According to optB88-vdW, WNiO<sub>4</sub> (space group #65) (NM calculation) has a total energy relative to the FM-initialised calculation of 213.6 meV per Ni atom.
According to rSCAN, Ag<sub>2</sub>NiPd (space group #47) (NM calculation) (remark: doubtful: it includes the strain energy of another functional's geometry) has a total energy relative to the FM-initialised calculation of 28.67 meV per Ni atom.
At the LDA level, Ni (antiferromagnetic order between adjacent (111) planes) (remark: doubtful: it includes the strain energy of another functional's geometry) shows a total energy relative to the FM-initialised calculation of 42.44 meV per Ni atom.
According to vdW-DF-C09, SnNiLa<sub>2</sub>O<sub>6</sub> (space group #14) (antiferromagnetic order between adjacent (001) planes) (remark: doubtful: it includes the strain energy of another functional's geometry) has a total energy relative to the FM-initialised calculation of -17.31 meV per Ni atom.
At the PBE+U level, Ni<sub>2</sub>LuLaO<sub>6</sub> (space group #44) (NM calculation) (remark: doubtful: it includes the strain energy of another functional's geometry) shows a total energy relative to the FM-initialised calculation of 987.4 meV per Ni atom.
According to PBEsol, Ni<sub>2</sub>ZnO<sub>4</sub> (space group #227) (NM calculation) (remark: doubtful: it includes the strain energy of another functional's geometry) has a total energy relative to the FM-initialised calculation of 72.00 meV per Ni atom.
According to RPBE, BiNiO3 (space group R3c) (no spin) has a total energy relative to the FM-initialised calculation of 45.40 meV per Ni atom.
At the LDA level, NiNaO<sub>2</sub> (space group #63) (antiferromagnetic order between adjacent (110) planes) (remark: doubtful: it includes the strain energy of another functional's geometry) shows a total energy relative to the FM-initialised calculation of 19.54 meV per Ni atom.
At the AM05 level, PtNi6 (space group C2/m) (no spin) (remark: doubtful: it includes the strain energy of another functional's geometry) shows a total energy relative to the FM-initialised calculation of 39.80 meV per Ni atom.
According to PBEsol, Ni<sub>2</sub>CdO<sub>4</sub> (space group #227) (NM calculation) has a total energy relative to the FM-initialised calculation of 76.48 meV per Ni atom.
At the LDA (VWN) level, Ni2SiO4 (space group Fd-3m) (no spin) (remark: doubtful: it includes the strain energy of another functional's geometry) shows a total energy relative to the FM-initialised calculation of 514.0 meV per Ni atom.
At the BLYP+U level, NiHgF3 (space group Pm-3m) (spins alternating (001) planes) (remark: doubtful: it includes the strain energy of another functional's geometry) shows a total energy relative to the FM-initialised calculation of 9.18 meV per Ni atom.
According to PBE, CdNiPd<sub>2</sub> (space group #25) (NM calculation) (remark: doubtful: it includes the strain energy of another functional's geometry) has a total energy relative to the FM-initialised calculation of 11.10 meV per Ni atom.
According to PBE, Ni<sub>5</sub>Pd (space group #155) (NM calculation) has a total energy relative to the FM-initialised calculation of 65.73 meV per Ni atom.
According to PBEsol+U, Ni3SO6 (space group R3) (spins alternating (10-10) planes) (remark: doubtful: it includes the strain energy of another functional's geometry) has a total energy relative to the FM-initialised calculation of 44.95 meV per Ni atom.
According to r2SCAN, Pd3Ni4 (space group R-3m) (no spin) (remark: doubtful: it includes the strain energy of another functional's geometry) has a total energy relative to the FM-initialised calculation of 171.2 meV per Ni atom.
According to r2SCAN, Pt3Ni4 (space group C2/m) (no spin) (remark: doubtful: it includes the strain energy of another functional's geometry) has a total energy relative to the FM-initialised calculation of 162.3 meV per Ni atom.
According to PW91, Ni<sub>3</sub>Pd<sub>2</sub> (space group #12) (NM calculation) (remark: doubtful: it includes the strain energy of another functional's geometry) has a total energy relative to the FM-initialised calculation of 77.44 meV per Ni atom.
According to LDA, Ni<sub>3</sub>Pt (space group #166) (NM calculation) (remark: doubtful: it includes the strain energy of another functional's geometry) has a total energy relative to the FM-initialised calculation of 44.41 meV per Ni atom.
At the PBE level, L10 PtNi (NM calculation) (remark: doubtful: it includes the strain energy of another functional's geometry) shows a total energy relative to the FM-initialised calculation of 35.36 meV per Ni atom.
At the PBEsol level, Ni<sub>8</sub>CN (space group #123) (NM calculation) (remark: doubtful: it includes the strain energy of another functional's geometry) shows a total energy relative to the FM-initialised calculation of 8.25 meV per Ni atom.